First-principles data

* Ir₂RhAl₃ in P-3m1: LAK ΔE_mix vs. Pm-3m IrAl and Pm-3m RhAl -2.038 meV per atom